Calculated properties

Formula, Symmetry, Method, V/N [Å^3/atom]
Ge6SiC, R3m, r2SCAN+rVV10, 19.5
YMn2Ge2, I4/mmm, DFT (PBEsol), 16.1